Simulation summary

* CrFe₄Pt (F4̄3m): PET-OMat-S (machine-learned potential) ΔH_f 0.0 eV per atom